Calculated properties

Crystal	System	Method	Length of the breaking Ir-O bond in the transition state [Å]	Absolute value of the transition-state imaginary frequency, frozen slab [cm^-1]	Transition-state net Bader charge of the adsorbate [e]	Change in forward activation energy on including zero-point energy [eV]
splitting of the adsorbed acetylacetonate complex IrO(acac) into surface-bound Ir(acac) and O species on Ir(100)	acac: acetylacetonate	rev-vdW-DF2	2.63	153	-1.16	-0.03